Simulation summary

Calculations on a (10-10)-oriented MgZrSb2 surface [#164] (film 14.1 angstroms in thickness) with PET-OMat-S (machine-learned potential) yield a specific surface energy of 0.67 J m⁻².
Calculations on a lithium-on-silver substitution in AgAl6 [#166] (1/4 substitution) with SOGGA yield a N(E) within ~0.4 eV of E_F of 0.345 states/eV per atom.
With r²SCAN, we obtain for Cu substituting for Sn in 4H-SnS2 [P63mc] (1 in 8) a total magnetic moment per cell of 1 μB and a maximum spin magnetic moment on a single atom of 0.269 μB.
With SG4, we obtain for the (110) surface of TaO2 [I41/a] (10.2 Å film) (remark: doubtful: it includes the strain energy of another functional's geometry) a specific surface energy of 0.93 J m⁻².